Simulation summary

NbP4O12 (C2/c, monoclinic) | r2SCAN | elastic constant (C44) 49.2 GPa | elastic constant (C55) 42.7 GPa | elastic constant (C66) 25.4 GPa | elastic constant (C15) 44.6 GPa | elastic constant (C25) -2.3 GPa | elastic constant (C35) 5.2 GPa
Sr2Rh12Sn7 (P-6) | r2SCAN | elastic constant (C11) 157 GPa | elastic constant (C12) 141 GPa | elastic constant (C13) 119 GPa | elastic constant (C33) 185 GPa | elastic constant (C44) 49.1 GPa
BaNi8As4 (I4/m) | r2SCAN | elastic constant (C11) 208 GPa | elastic constant (C12) 102 GPa | elastic constant (C13) 90.5 GPa | elastic constant (C33) 181 GPa | elastic constant (C44) 62.5 GPa | elastic constant (C66) 46.5 GPa
Rh2LaGe (Cmcm, orthorhombic) | r2SCAN | elastic constant (C11) 180 GPa | elastic constant (C12) 108 GPa | elastic constant (C13) 96.2 GPa | elastic constant (C22) 180 GPa | elastic constant (C23) 124 GPa | elastic constant (C33) 187 GPa
BaRh2Zn (R-3m) | r2SCAN | elastic constant (C11) 189 GPa | elastic constant (C12) 84.3 GPa | elastic constant (C13) 23.5 GPa | elastic constant (C33) 115 GPa | elastic constant (C44) 10.1 GPa | elastic constant (C14) -1.2 GPa
Y2MgVO6 (C2/m) | r2SCAN+U | elastic constant (C46) -5.3 GPa
Al3ZnCa4 (Pmm2, orthorhombic) | r2SCAN | elastic constant (C11) 26.6 GPa | elastic constant (C12) 27.5 GPa | elastic constant (C13) 27.3 GPa | elastic constant (C22) 95.3 GPa | elastic constant (C23) 22.0 GPa | elastic constant (C33) 68.9 GPa
Mo3Nb3Ta2 (Immm, orthorhombic) | r2SCAN | elastic constant (C44) 98.9 GPa | elastic constant (C55) 71.5 GPa | elastic constant (C66) 29.7 GPa
MgIr4Zn8 (I4/mmm) | r2SCAN | elastic constant (C11) 257 GPa | elastic constant (C12) 33.9 GPa | elastic constant (C13) 93.4 GPa | elastic constant (C33) 296 GPa | elastic constant (C44) 70.5 GPa | elastic constant (C66) 14.4 GPa
ZnNiCoY2 (Imm2, orthorhombic) | r2SCAN | elastic constant (C44) 25.2 GPa | elastic constant (C55) 45.0 GPa | elastic constant (C66) 38.5 GPa
CH4FMgNa3O7P2 (P21/m, monoclinic) | r2SCAN+rVV10 | elastic constant (C46) -1.7 GPa
η-Zn2Ti4N | r2SCAN | elastic constant (C11) 273 GPa | elastic constant (C12) 97.2 GPa | elastic constant (C44) 62.4 GPa